With PBE+D3(BJ), we obtain for P substituting for Te (site 8 of 8) in monoclinic WMo2SnTe8 in Pm (1 in 16) a substitution energy of 0.29 eV.
Calculations on Zr2NbWC4 in P-1 with PBEsol yield a computed band gap of 0.00 eV.
Calculations on the (010) facet of orthorhombic InGa2P3 in Imm2 (5.9 Å film) with revPBE yield an ionization energy of 5.29 eV.
With r2SCAN, we obtain for a neutral Ga antisite on the B site in calcite-type GaBO3 (40-atom cell, from the pure elements) a defect formation energy of 3.29 eV.